Calculations on gaseous NbCl5(py) (name: pentachloro(pyridine)niobium) with G0W0@ωB97X-D3(BJ)//ωB97X-D3(BJ) (remark: not checked against measurements) yield a binding energy of occupied level 25 (counted from the highest, with levels of like energy grouped) of 26.2 eV and a binding energy of occupied level 26 (counted from the highest, with levels of like energy grouped) of 30.2 eV. With G0W0@ωB97X-D3(BJ)//ωB97X-D3(BJ), we obtain for gaseous FeCpMe(CO) (name: carbonyl(cyclopentadienyl)(methyl)iron) (remark: not checked against measurements) a binding energy of occupied level 25 (counted from the highest, with levels of like energy grouped) of 19.0 eV, a binding energy of occupied level 26 (counted from the highest, with levels of like energy grouped) of 21.0 eV, a binding energy of occupied level 27 (counted from the highest, with levels of like energy grouped) of 22.7 eV, a binding energy of occupied level 28 (counted from the highest, with levels of like energy grouped) of 27.2 eV and a binding energy of occupied level 29 (counted from the highest, with levels of like energy grouped) of 34.8 eV.